Computed values

* amorphous indium-gallium oxide (1:5 In:Ga), Ga atom (bonded to 4 O; 3.47 Å from the defect) at interstitial H (charge -1; as a hydroxyl; nearest metals In at 2.5 Å, Ga at 2.6 Å, Ga at 2.6 Å, In at 3.0 Å and Ga at 3.2 Å): DFT-r2SCAN (remark: such values missed their lab check; a learned potential made the glass; metals trap two of the electrons, and in HSE06 such forms are almost never as stable as charge +1; the sign means little, as η is near 1) NQCC C_Q for Ga-71 -14.5 MHz, asymmetry parameter of the nuclear quadrupole interaction 0.91
* amorphous indium-gallium oxide (2:1 In:Ga), Ga atom (bonded to 5 O; 3.85 Å from the defect) at an O vacancy holding one H (charge -1; as H on metal; the missing O was bonded to 2 In and 1 Ga; nearest metals Ga at 1.5 Å, In at 2.0 Å, In at 2.6 Å, In at 3.2 Å and Ga at 3.2 Å): DFT-r2SCAN (remark: such values missed their lab check; a learned potential made the glass; it may ionize in a larger cell; metals trap two of the electrons, and in HSE06 such forms are almost never as stable as charge +1) NQCC C_Q for Ga-71 9.1 MHz, asymmetry parameter of the nuclear quadrupole interaction 0.69
* amorphous gallium-zinc oxide (2:1 Ga:Zn), Ga atom (bonded to 4 O at 1.81 to 1.89 Å), quenched structure 5, no defects: DFT-r2SCAN (remark: such values missed their lab check; a learned potential made the glass) NQCC C_Q for Ga-71 16.4 MHz, asymmetry parameter of the nuclear quadrupole interaction 0.71
* a-InGaZnO (In:Ga:Zn = 1:4:1), Ga atom (bonded to 4 O; 3.81 Å from the defect) at an O vacancy (charge +2; the missing O was bonded to 1 In, 2 Ga and 1 Zn; nearest metals In at 2.4 Å, Ga at 2.5 Å, Zn at 2.7 Å, Ga at 2.8 Å and Zn at 3.2 Å): DFT-r2SCAN (remark: such values missed their lab check; a learned potential made the glass; includes a lasting rearrangement of the glass) NQCC C_Q for Ga-71 4.6 MHz, asymmetry parameter of the nuclear quadrupole interaction 0.78
* amorphous gallium-zinc oxide (5:1 Ga:Zn), Ga atom (bonded to 4 O; 3.83 Å from the defect) at an O vacancy (charge 0; the missing O was bonded to 2 Ga and 1 Zn; nearest metals Ga at 1.2 Å, Ga at 1.6 Å, Zn at 2.5 Å, Ga at 3.1 Å and Ga at 3.3 Å): HSE06 on r²SCAN geometries (remark: such values missed their lab check; a learned potential made the glass) NQCC C_Q for Ga-71 -12.7 MHz
* amorphous Ga₂O₃, Ga atom (bonded to 4 O; 2.63 Å from the defect) at an O vacancy holding one H (charge +1; as H on metal; the missing O was bonded to 3 Ga; nearest metals Ga at 1.6 Å, Ga at 2.8 Å, Ga at 3.0 Å, Ga at 3.1 Å and Ga at 3.3 Å): DFT-r2SCAN (remark: such values missed their lab check; a learned potential made the glass) NQCC C_Q for Ga-71 17.1 MHz, asymmetry parameter of the nuclear quadrupole interaction 0.83
* amorphous indium-gallium oxide (1:2 In:Ga), Ga atom (bonded to 5 O; 3.04 Å from the defect) at interstitial H (charge -1; as H on metal; nearest metals Ga at 1.7 Å, In at 1.9 Å, Ga at 3.0 Å, Ga at 3.3 Å and In at 3.3 Å): HSE06 on r²SCAN geometries (remark: such values missed their lab check; a learned potential made the glass; usually not the lowest form at this charge) NQCC C_Q for Ga-71 15.9 MHz